DFT results

Within r²SCAN, the recoil ejection of H from the surface of (111) face of silicon with every top atom singly terminated by hydrogen and a subsequent HCl loading of 5.2 nm⁻² (H atom 2.27 Å below the topmost atom, with 1 H-Si bond to the surface, recoil along the outward surface normal, 1.15 nm² cell, 0 K) (remark: this method missed its lab check on differences between elements' cohesive energies) is found to have a frozen-atom removal energy (to take neutral H far away with every atom frozen) of 3.70 eV.
One impact of a neutral 50 eV Ar atom on Ge(100)-(2×1), with one Cl on each dimer atom (incident along the normal, aimed at a point 0.1 Å from the middle of the widest gap between the top atoms, on a line that passes 0.09 Å from Ge 2.6 Å below the top and 1.91 Å from Ge 4.0 Å below the top, slab at 0 K) was studied in r²SCAN molecular dynamics (remark: the slab is thin for this impact; one trajectory, not a mean), where its greatest depth of the Ar (below the host's highest atom, negative above it) equals 1.41 Å.
Within r²SCAN, an O atom (bonded to 2 In and 2 Zn; 3.58 Å from the defect) at interstitial H (charge -1; as a hydroxyl; nearest metals Zn at 2.5 Å, Zn at 2.6 Å, Ga at 2.7 Å, In at 2.7 Å and In at 2.8 Å) in a-InGaZnO (In:Ga:Zn = 5:1:6) (remark: such values missed their lab check; a learned potential made the glass; it may ionize in a larger cell; metals trap two of the electrons, and in HSE06 such forms are almost never as stable as charge +1; includes a lasting rearrangement of the glass) is found to have a quadrupole coupling C_Q of ¹⁷O of 2.14 MHz and a field-gradient asymmetry η of 0.26.
Within HSE06 on r²SCAN+rVV10 geometries, AlN, layered hexagonal, buckling suppressed by constraint, cation-site dopants In (4.17%) and Lu (4.17%) (stress-free, Al₄₄In₂Lu₂N₄₈ SQS supercell, one configuration) (remark: not checked against measurements) is found to have an energy relative to the wurtzite phase of 231.9 meV per formula unit.